- ferroelectric Pca2_1 Hf₀.₅Zr₀.₅O₂(001) film sandwiched between Mo(110) electrodes under short-circuit conditions, sharp-interface monodomain model, 10 cation planes, ordered alloy supercell, Mo (bcc, Im-3m) strained to the film's in-plane cell, cubic fluorite reference for P: TASK on r2SCAN+rVV10 geometries (remark: the same calculation in r2SCAN+rVV10 missed its lab check; includes any change in the interface's bonding) n-type Schottky barrier for P away from the electrode relative to P toward it 0.12 eV
- ZnO, S on the O site, charge +1, spin 1/2, about C1 symmetry, nucleus: Zn with 3 O at 1.93 to 1.94 Å and 1 S at 2.28 Å, 2.28 Å from the atom with the most spin, the lower in isotropic coupling's size of 2 such: DD-PBE0 on HSE06 geometries (remark: this charge is never the stable one; not fully relaxed; probably depends on the cell's size; sensitive to the k-mesh; the isotropic part lacks core polarization) isotropic hyperfine coupling constant of ⁶⁷Zn -23.1 MHz, b(⁶⁷Zn) (hyperfine convention A∥ = a + 2b) 3.83 MHz
- amorphous indium-zinc oxide (1:3 In:Zn), O atom (bonded to 1 In and 2 Zn at 1.97 to 2.10 Å), defect-free, melt-quenched sample 5: r2SCAN with semicore states (remark: such values missed their lab check; a learned potential made the glass; the sign means little, as η is near 1) NQCC C_Q for ¹⁷O -2.13 MHz
- first TS of HF₂⁻ cleaving the Si–N bond of Si(CH₃)₂(NH₂)–NHSiH₃, a SiCN cluster, with NH₄⁺ present, in aqueous solution, 3 further explicit waters, etchant at 1 mol/L, its parts already together, associative path; at this point: Si-F forms: B3LYP-D4/C-PCM Si–N distance to the leaving group 1.713 Å, magnitude of the imaginary frequency ν‡ 61 cm^-1, d(Si–F) of the forming bond 2.563 Å, ∠(forming bond, bond to LG) 80 deg
- amorphous In-Ga-Zn-O (In:Ga:Zn = 10:1:1), O atom (bonded to 2 In, 1 Ga and 1 Zn; 3.26 Å from the defect) at an O vacancy holding two H (charge +2; as one H on metal and a hydroxyl; the missing O was bonded to 3 In and 1 Ga; nearest metals Ga at 1.8 Å, In at 2.2 Å, In at 2.5 Å, In at 2.8 Å and In at 3.6 Å): HSE06 on r2SCAN geometries (remark: such values missed their lab check; a learned potential made the glass; includes a lasting rearrangement of the glass) NQCC C_Q for ¹⁷O 2.71 MHz
- aqueous cleavage of the Si-O bond of Si(OH)2F-OH by two HF, explicit solvation by 3 extra waters, 1 molar etchant in preassociated form, associative channel: DLPNO-CCSD(T)/CBS//B3LYP-D4 plus ωB97M-V/SMD solvation (remark: this method missed its lab check; the change with temperature is unreliable) log10 of the Eyring rate constant per bond (s⁻¹) at 80 °C and 1 M preassociated etchant 3.4
- gaseous MnCp(CO)(NCMe)⁺, sextet, cation of: (acetonitrile)(carbonyl)(cyclopentadienyl)manganese: ωB97X-D3(BJ) (remark: a ground state's spin is unsure) zero-point energy EZP 3.754 eV
- aqueous oxidation of the Si-H bond of SiH(CH3)2-H (a cluster model of hydrogen-rich SiC or SiCO) by H2O2, single-step oxidation in 1 M etchant, 3 extra water molecules treated explicitly: PBE0-D3(BJ)/SMD//B3LYP-D4 (remark: this method missed its lab check; the change with temperature is unreliable) log10 of the Eyring rate constant per bond (s⁻¹) at 80 °C and 1 M etchant -9.2
- unsupported (001) nanosheet comprising 2 cationic layers of t-HfO₂ (P42/nmc), 2 adsorbed H₂O per face per 25 Å² surface unit cell, indices based on a 3.6 × 3.6 × 5.2 Å unit cell: LDA on r2SCAN+rVV10 geometries (remark: the same calculation in r2SCAN+rVV10 missed its lab check; it may have no barrier to the lower form; only metastable) surface energy per unit area (mean of both faces, relative to the crystal and free H2O at 0 K) -0.5 J m⁻²
- SiHCl₃ on CoSi(100) (Co/Si termination) precovered by N,N′-dimethylacetamidinate at 3.2 per nm², 1.56 nm² cell, Me-amd: N,N'-dimethylacetamidinate: optB88-vdW//rev-vdW-DF2 (remark: the same calculation in rev-vdW-DF2 missed its lab check on clean surfaces; the layer has a lower arrangement that the search missed) adsorbate binding energy (negative = attractive) -0.73 eV
- BAs in F-43m, O on As's site at the coherent twin boundary on (111), a rotation twin, charge +1, relative to its site in the bulk on the polar fault's lower-energy side: HSE06 on r2SCAN geometries (VASP) (remark: not checked against measurements; uncertain by about 0.005 eV from the potential step across the fault) site energy at 1.1 Å from the fault center toward the cation face (hexagonal stacking) 0.012 eV, E_site (cubic stacking, 1.7 Å from the fault midplane toward the anion face) 0.082 eV
- gaseous IrH2Cl, name: chlorodihydridoiridium: binary-encounter-Bethe (BEB) theory on G0W0 levels//ωB97X-D3(BJ) (remark: not checked against measurements) peak electron-impact TICS 11.6 Å², E(σ_max) for electron-impact ionization 68 eV
- single Cl-for-O substitution in amorphous-phase Ga₂O₃, site-averaged: DD-PBE0 (remark: a learned potential made the glass; not checked against measurements) O vacancy filling energy relative to ½Cl₂ (q = 0 empty, q = +1 filled, EF at the CBM, negative if exothermic) 0.05 eV
- Ti in place of Sc at the Al₃Sc(111) / TaN(0001) (WC-type, Ta-terminated) coincidence interface, area per solute 0.87 nm², supercell with 1:4 surface cells, rotation angle 0°, in-plane strains in TaN of -1.6% and -1.6%: DFT-r2SCAN (remark: this method missed its lab check; an idealized interface, with no sites tried inside the TaN; the host has moments that may be an artifact; the conductor would break within itself first) solute-induced change in the work of separation per solute atom in the Rice-Wang model, solute on the Al₃Sc side after fracture (negative = embrittling) 0.13 eV, change in Griffith work of interfacial separation due to the solute, per unit area, solute on the Al₃Sc free surface after cleavage 0.02 J m⁻²
- elementary step SiHCl₃(ads) → SiCl₃(ads) + H(ads) on CsCl-structured RuSi(110) terminated by both Ru and Si, at Ru precoverage of 16.5 nm⁻², lateral cell area: 0.97 nm²: harmonic transition-state theory on rev-vdW-DF2 (remark: this method missed its lab check on clean surfaces' barriers; the program warned about an electronic state; the saddle is mainly another motion than the bond's breaking; may be too fast, as any rise to the separated fragments isn't counted) log10 of the reaction probability per gas-surface collision at 300 °C -0.1
- alpha-CaF₂, interstitial H, total magnetization (μB): 1 for q = 0, 0 for q = -1: HISS (remark: one charge is never the lowest (negative U); this method missed its lab check) (-/0) thermodynamic transition level above the valence band edge 6.62 eV, (-/0) thermodynamic transition level below the conduction band edge 3.98 eV